Computed values

formula & symmetry & case & method & result \\
\hline
MoPt2Ni2 & C2/m & - & DFT (PBEsol) & near-Fermi-level density of states (DOS, window half-width ≈ 0.2 eV) 0.862 states/eV per atom; G_VRH 111.5 GPa; VRH-averaged elastic modulus E 294.6 GPa; isotropic Poisson ratio (VRH) 0.321; polycrystalline longitudinal sound velocity 5.279 km/s; transverse wave speed c_T in a polycrystalline solid 2.708 km/s \\
In2AgSn2 & No. 164 & - & DFT-LDA & near-Fermi-level density of states (DOS, window half-width ≈ 0.2 eV) 0.400 states/eV per atom \\
Hf2Mn3Ga & No. 166 & -0.5% biaxial strain in the (0001) plane & DFT (r2SCAN) & near-Fermi-level density of states (DOS, window half-width ≈ 0.2 eV) 0.770 states/eV per atom; E_strained − E_unstrained 0.854 meV atom⁻¹; average in-plane stress (σ_xx + σ_yy)/2 (tensile > 0) -1.962 GPa \\
VCo3Al2 & No. 123 & on the lattice of ZrCo3Al2 & rVV10 & near-Fermi-level density of states (DOS, window half-width ≈ 0.2 eV) 0.781 states/eV per atom; spin polarization near E_F 50.83 %; maximum local spin moment 0.783 μ_B \\